DFT results

Formula & Symmetry & Case & Theory & Remark & Result \\
\hline
Ta3WN4 & P-6m2 & V substituting for Ta (site 2 of 2), 1 in 12 & AM05 & doubtful: it includes the strain energy of another functional's geometry & energy of substitution -0.04 eV \\
TaNbO5 & P21/m & (010) surface, 5.7 Å film & DFT-PBE & doubtful: it includes the strain energy of another functional's geometry & specific surface energy 0.60 J/m2 \\